{"compound": "triclinic Li2H4TeO6", "space_group": "P1, No. 1", "method": "r²SCAN+rVV10", "E_form [eV per atom]": -1.4}
{"compound": "rhombohedral magnesium nickel oxide (Mg3Ni4O8)", "space_group": "R-3m, No. 166", "method": "r²SCAN+U", "E_form [eV per atom]": -1.9}
{"compound": "rhombohedral strontium silver sulfide (Sr3Ag9S8)", "space_group": "R3m, No. 160", "method": "r²SCAN", "E_form [eV per atom]": -0.8}
{"compound": "tetragonal Na2Ti2Ge2O", "space_group": "I4/mmm, No. 139", "method": "r²SCAN", "E_form [eV per atom]": -1.0}